Computed values

## Rb$_{2}$Al$_{2}$Si$_{3}$O$_{10}$ (Fdd2)
HSE06 hybrid DFT results
electronic permittivity: 2.27
refractive index: 1.51
birefringence: 0.016
reflectance below the gap: 0.041
electronic polarisability: 18.6 Å³ per formula unit

## E-type Ho$_{2}$Si$_{2}$O$_{7}$ (Pnma)
r2SCAN meta-GGA results
rms displacement at 298 K (Ho, a): 0.064 Å
rms displacement at 298 K (Ho, b): 0.062 Å
rms displacement at 298 K (Ho, c): 0.070 Å
rms displacement at 298 K (Si, a): 0.063 Å
rms displacement at 298 K (Si, b): 0.064 Å
rms displacement at 298 K (Si, c): 0.060 Å

## ZnNiFe$_{4}$O$_{8}$ (R3m)
r2SCAN+U results
mean on site force constant (Zn): 175 N/m
mean on site force constant (Ni): 216 N/m
mean on site force constant (Fe): 257 N/m
mean on site force constant (O): 204 N/m

## CaCrO$_{4}$ (I4$_{1}$/amd), at 300 kelvin
r2SCAN meta-GGA results
frequency below which heat is carried (50%): 75 cm-1
frequency below which heat is carried (90%): 183 cm-1

## Nb4N5 (I4/m)
r2SCAN meta-GGA results
highest phonon energy: 84 meV

## Ba$_{2}$LaFeO$_{6}$ (Fm$\bar{3}$m), at 600 kelvin
r2SCAN+U results
median free path (heat carriers): 1.8 nm
median speed (heat carriers): 2.4 km/s
median lifetime (heat carriers): 1.1 ps

## (ClO$_{2}$)BF$_{4}$ (Cc)
r2SCAN+rVV10 results
highest phonon frequency: 1358 cm-1
highest longitudinal phonon frequency at gamma: 1358 cm-1
mean phonon frequency: 447 cm-1
Debye temperature of the mean phonon frequency: 857 K
widest phonon gap: 220 cm-1
zero point energy: 83.1 meV/atom

## Ag$_{2}$MgSnTe$_{4}$ (I$\bar{4}$2m), free carriers (electrons)
r2SCAN + spin-orbit coupling results
remark: The undoped crystal's own electrons and holes change the coefficient by 10 μV/K or more up to 10¹⁸ per cm³ at 600 K and up to 10¹⁹ at 900 K, and the second set's often at heavier doping and lower temperature too. Those values hang on the gap, and on giving electrons and holes the same relaxation time. r2SCAN usually makes a gap too narrow. HSE06 gives these bands a gap of 0.64 eV
highest power factor over relaxation time (300 K): 4.4 ×10¹⁰ W/(m K² s)
highest power factor over relaxation time (600 K): 13 ×10¹⁰ W/(m K² s)
highest power factor over relaxation time (900 K): 23 ×10¹⁰ W/(m K² s)

## BaSF$_{6}$ (C2)
r2SCAN meta-GGA results
remark: without LO-TO splitting
highest zone-center phonon frequency: 755 cm⁻¹

## CaTiN$_{2}$ (Pmmn)
r2SCAN meta-GGA results
static dielectric constant: 29.1

## BeCN$_{2}$ (I$\bar{4}$m2), free carriers (electrons)
r2SCAN + spin-orbit coupling results
Seebeck coefficient at 600 K (doping 1e+18 per cm³): -654 μV/K
Seebeck coefficient at 600 K (doping 1e+19 per cm³): -457 μV/K
Seebeck coefficient at 600 K (doping 1e+20 per cm³): -264 μV/K
Seebeck coefficient at 600 K (doping 1e+21 per cm³): -116 μV/K

## Na$_{2}$PtSe$_{2}$ (Cmc2$_{1}$)
r2SCAN meta-GGA results
electronic permittivity: 6.58
ionic permittivity: 5.37
refractive index: 2.57
birefringence: 0.903
reflectance below the gap: 0.193
electronic polarisability: 17.5 Å³ per formula unit

## Cu$_{2}$MgS$_{2}$ (P$\bar{3}$m1), free carriers (electrons)
r2SCAN + spin-orbit coupling results
Seebeck coefficient at 900 K (doping 1e+18 per cm³): -438 μV/K
Seebeck coefficient at 900 K (doping 1e+19 per cm³): -247 μV/K
Seebeck coefficient at 900 K (doping 1e+20 per cm³): -113 μV/K

## CaAlSiN$_{3}$ (P2$_{1}$), at 300 kelvin
r2SCAN meta-GGA results
cubic forces at classical thermal displacements percent of harmonic: 12
four phonon percent of heat carrying phonons scattering: 3
tunnelling percent of conductivity: 1

## V2WSe4S2 (P3m1)
HSE06 hybrid DFT results
electronic permittivity: 13.5
refractive index: 3.67
birefringence: 1.859
reflectance below the gap: 0.327
electronic polarisability: 35.0 Å³ per formula unit

## CaAl$_{2}$Ge$_{2}$ (P$\bar{3}$m1)
HSE06 + spin-orbit coupling results
undoped conductivity over relaxation time (300 K): 8.7 ×10¹⁸ per Ω m s
undoped conductivity over relaxation time (600 K): 13 ×10¹⁸ per Ω m s
undoped conductivity over relaxation time (900 K): 20 ×10¹⁸ per Ω m s